First-principles data

DFT-PBEsol run on CSi7(100) slab [C2/m], slab thickness = 11.2 Å finished: work function = 4.5 eV
rev-vdW-DF2 run on Ba4InO, slab cut parallel to the (001) plane, film thickness ~9 Å, plane indexed on the ordered lattice finished: work function = 2.0 eV
DFT-PBEsol run on LaNi3Zn2, (110) film, about 12 Å thick (on the ordered crystal's own axes), with Co for the outermost Ni finished: work function = 3.6 eV
DFT-HSE06 run on FeNi5(110) slab [P4/mmm], slab thickness = 6.9 Å (remark: doubtful) finished: work function = 4.2 eV
DFT-r2SCAN run on La3Cu2Sn2(100) slab [Immm], slab thickness = 6.6 Å finished: work function = 3.5 eV
r2SCAN+SOC run on Pd3In(311) slab [Pm-3m], slab thickness = 7.2 Å finished: work function = 4.5 eV
DFT-r2SCAN run on NbAu4 [I4/m], (101) surface, 10.5 Å film finished: work function = 5.1 eV
TM run on TiNbO4, slab cut parallel to the (110) plane, ~7 Å slab cut parallel to {100} of the tetragonal parent structure, with S occupying the outermost O sites finished: work function = 5.5 eV